DFT (r2SCAN) run on MgCd2P2 [#164] finished: formation energy = -0.3 eV atom⁻¹
HSE06, of the electrons alone, at long wavelengths run on 3R-CuGaO2 finished: birefringence Δn = 0.235, refraction index = 2.176
PBE, averaged at 300 K run on AgZnPS4 [#82] finished: direction-averaged hole mass = 1.12 mₑ
DFT (r2SCAN) run on NaBCl4 [#121] finished: εs = 8